Simulation summary

crystal & symmetry & system & measured & theory & remark & result \\
\hline
polar orthorhombic (Pca21) ZrO2 with uncompensated vacancies on 4.69% of the O sites & - & stress-free, Zr32O61 cell & - & PBEsol & not checked against measurements & cell parameter a 5.253 Å; unit-cell edge b 5.054 Å; c-axis lattice parameter 5.039 Å \\
lithium-intercalated graphite (LiC6) & - & - & a = 4.305 Å (X-ray powder diffraction) & r2SCAN & - & unit-cell edge length a 4.305 Å; c-axis lattice parameter 3.682 Å \\
polar orthorhombic ZrO2 (space group 29) with cation-site Ba at 3.12% and compensating O vacancies on 1.56% of the O sublattice & - & (111) growth plane, 0% biaxial strain, disorder represented by a single quasi-random Zr31BaO63 supercell & - & r2SCAN+rVV10 & not checked against measurements & cell parameter a 5.291 Å; unit-cell edge b 5.063 Å; c-axis lattice parameter 5.106 Å \\
Ca and Zr co-doped wurtzite GaN (25% and 25% of cation sites, respectively) & - & fully relaxed, single Ga24Ca12Zr12N48 SQS & - & PBEsol & not checked against measurements & cell parameter a 3.462 Å; c-axis lattice parameter 5.275 Å \\
polar orthorhombic HfO2 (space group 29) with cation-site Lu at 12.5% and compensating O vacancies on 3.12% of the O sublattice & - & fully relaxed, single Hf28Lu4O62 SQS & - & r2SCAN & not checked against measurements & cell parameter a 5.249 Å; unit-cell edge b 5.057 Å; c-axis lattice parameter 5.109 Å \\
Er-substituted wurtzite AlN (8.33% cation-site substitution) & - & fully relaxed, single Al44Er4N48 SQS & - & PBEsol & not checked against measurements & cell parameter a 3.171 Å; c-axis lattice parameter 5.023 Å \\
rocksalt-structured ZnO with substitutional Be at a cation fraction of 16.7% & - & fully relaxed, single Zn40Be8O48 SQS & - & PBEsol & not checked against measurements & cell parameter a 4.252 Å \\
8-formula-unit CaTiO3 perovskite supercell with 4 La substituted for Ca and 4 Al for Ti & - & SG P1, 1 SQS cell, unstressed, pc axes a ≤ b ≤ c & - & PBEsol & not checked against measurements & lattice parameter along the a axis 3.787 Å; cell parameter along the b axis 3.804 Å; c-axis lattice constant 3.810 Å; V_cell/Z 54.89 Å³ \\
strontium-substituted HfO2 in the ferroelectric o-phase (Pca21) with a cation doping level of 6.25%, a compensating vacancy concentration of 3.12% of O sites and sequential dopant filling of adjacent (001) cation layers & - & Hf30Sr2O62 supercell, cell shape and volume relaxed to zero stress & - & r2SCAN+rVV10 & not checked against measurements & cell parameter a 5.242 Å; unit-cell edge b 5.036 Å; c-axis lattice parameter 5.094 Å \\
BaNi2Al9 & P6/mmm & - & a = 7.93, c = 3.96 Å (single crystal, X-ray diffraction) & r2SCAN & - & unit-cell edge length a 7.911 Å; c-axis lattice parameter 3.953 Å \\
Ce-doped polar orthorhombic Hf0.5Zr0.5O2 (Pca2₁) with Ce on 6.25% of cation sites & - & fully relaxed, single Hf15Zr15Ce2O64 SQS & - & r2SCAN & - & cell parameter a 5.286 Å; unit-cell edge b 5.078 Å; c-axis lattice parameter 5.106 Å \\
polar orthorhombic ZrO2 (space group 29) with cation-site Sr at 3.12% and compensating O vacancies on 1.56% of the O sublattice & - & (001) growth plane, -3% biaxial strain, disorder represented by a single quasi-random Zr31SrO63 supercell & - & r2SCAN+rVV10 & not checked against measurements & cell parameter a 5.123 Å; unit-cell edge b 4.914 Å; c-axis lattice parameter 5.214 Å \\
polar orthorhombic HfO2 (space group 29) with cation-site La at 6.25% and compensating O vacancies on 1.56% of the O sublattice & - & (111) growth plane, -2% biaxial strain, disorder represented by a single quasi-random Hf30La2O63 supercell & - & r2SCAN & not checked against measurements & cell parameter a 5.236 Å; unit-cell edge b 5.031 Å; c-axis lattice parameter 5.093 Å \\
polar orthorhombic (Pca21) Hf0.5Zr0.5O2 with Sc on 6.25% of the cation sites and F on 3.12% of the anion sites & - & stress-free, one quasi-random Hf15Zr15Sc2O62F2 cell & - & r2SCAN+rVV10 & not checked against measurements & cell parameter a 5.247 Å; unit-cell edge b 5.038 Å; c-axis lattice parameter 5.068 Å \\
Al0.75Sc0.25N in the flat-layer P6_3/mmc-type hexagonal structure (planarity imposed), 25% of cation sites occupied by Ga & - & fully relaxed, single Al24Sc12Ga12N48 SQS & - & r2SCAN+rVV10 & - & cell parameter a 3.402 Å; c-axis lattice parameter 4.351 Å \\
Ca and Ge co-doped wurtzite GaN (25% and 25% of cation sites, respectively) & - & fully relaxed, single Ga24Ca12Ge12N48 SQS & - & LDA & not checked against measurements & cell parameter a 3.294 Å; c-axis lattice parameter 5.234 Å \\
wurtzite-type GaN substituted with beryllium on 18.8% of the cation sites and compensating nitrogen vacancies on 6.25% of the nitrogen sites & - & fully relaxed, single Ga39Be9N45 SQS & - & r2SCAN & not checked against measurements & cell parameter a 3.146 Å; c-axis lattice parameter 5.109 Å \\
wurtzite AlN with B on 4.17% of the cation sites and La on 4.17% of the cation sites & - & stress-free, one quasi-random Al44B2La2N48 cell & - & PBEsol & not checked against measurements & cell parameter a 3.125 Å; c-axis lattice parameter 5.007 Å \\
La-substituted GaN in the zinc blende structure, with a La cation site fraction of 4.17% & - & fully relaxed, single Ga46La2N48 SQS & - & r2SCAN+rVV10 & not checked against measurements & cell parameter a 4.533 Å \\
polar orthorhombic Hf0.5Zr0.5O2 (space group 29) with cation-site Ga at 6.25% and compensating O vacancies on 1.56% of the O sublattice & - & (111) growth plane, +2% biaxial strain, disorder represented by a single quasi-random Hf15Zr15Ga2O63 supercell & - & PBEsol & not checked against measurements & cell parameter a 5.285 Å; unit-cell edge b 5.054 Å; c-axis lattice parameter 5.079 Å \\
Cr-substituted AlN in the zinc blende structure, with a Cr cation site fraction of 8.33% & - & fully relaxed, single Al44Cr4N48 SQS & - & r2SCAN & not checked against measurements & cell parameter a 4.383 Å \\
layered hexagonal (held flat) GaN with Mg on 4.17% of the cation sites and O on 4.17% of the anion sites & - & stress-free, one quasi-random Ga46Mg2N46O2 cell & - & LDA & not checked against measurements & cell parameter a 3.288 Å; c-axis lattice parameter 4.648 Å \\
zinc blende Ga0.75Sc0.25N with In on 4.17% of the cation sites & - & stress-free, one quasi-random Ga34Sc12In2N48 cell & - & PBEsol & not checked against measurements & cell parameter a 4.605 Å \\
(Ba, H) co-doped rutile TiO2 (1 Ti-site Ba and 2 interstitial H in 16 f.u.) & - & energetically most favorable arrangement found, stress-free (P1), referred to the ideal rutile cell with a ≤ b & - & PBEsol & not checked against measurements; the rutile cell is partly reconstructed; the rutile cell can't hold a distortion that may lower it & lattice parameter along the a axis 4.646 Å; cell parameter along the b axis 4.783 Å; c-axis lattice constant 3.014 Å; V_cell/Z 33.41 Å³; maximum deviation of the cell angles from 90° 3.7 degrees \\
WC & P-6m2 & - & a = 2.91, c = 2.84 Å (hexagonal) & r2SCAN & - & unit-cell edge length a 2.913 Å; c-axis lattice parameter 2.836 Å; E_form (against diamond) -0.23 eV per atom \\
perovskite BaSnO3 & - & (001) film at -3% biaxial strain, space group I4/mcm, pseudocubic axes a ≤ b & - & LDA & not checked against measurements & lattice parameter along the a axis 3.963 Å; cell parameter along the b axis 3.963 Å; c-axis lattice constant 4.195 Å; V_cell/Z 65.87 Å³; mean angle subtended at a shared anion by adjacent octahedral cations 169.7 degrees \\
Ca/Zr co-substituted AlN in the layered hexagonal phase, kept flat, with cation-site fractions of 8.33% and 8.33%, respectively & - & fully relaxed, single Al40Ca4Zr4N48 SQS & - & LDA & not checked against measurements & cell parameter a 3.366 Å; c-axis lattice parameter 4.253 Å \\
ZrO2:(Y,V) in the polar Pca2₁ phase, on 3.12% and 3.12% of cation sites respectively & - & fully relaxed, single Zr30YVO64 SQS & - & r2SCAN & not checked against measurements & cell parameter a 5.312 Å; unit-cell edge b 5.074 Å; c-axis lattice parameter 5.102 Å \\
cubic zinc-blende AlN with Zr substituted on 6.25% of the cation sites and 2.08% of the cation sites left vacant for charge compensation & - & fully relaxed, single Al44Zr3N48 SQS & - & r2SCAN+rVV10 & not checked against measurements & cell parameter a 4.406 Å \\
Ga-substituted wurtzite Al0.67Sc0.33N (8.33% cation-site substitution) & - & (0001) growth plane, +2% biaxial strain, disorder represented by a single quasi-random Al28Sc16Ga4N48 supercell & - & LDA & not checked against measurements & cell parameter a 3.313 Å; c-axis lattice parameter 4.789 Å \\
anatase TiO2 & - & stress-free, space group I41/amd, the ideal anatase cell's axes a ≤ b & - & LDA & this method missed its lab check & lattice parameter along the a axis 3.742 Å; cell parameter along the b axis 3.742 Å; c-axis lattice constant 9.461 Å; V_cell/Z 33.13 Å³ \\
KNbO3 in its perovskite form & - & fully optimized at 0 GPa, space group R3m, pseudocubic axes chosen so that a ≤ b ≤ c & - & PBEsol & one mode may be slightly unstable & lattice parameter along the a axis 4.005 Å; cell parameter along the b axis 4.005 Å; c-axis lattice constant 4.005 Å; V_cell/Z 64.23 Å³ \\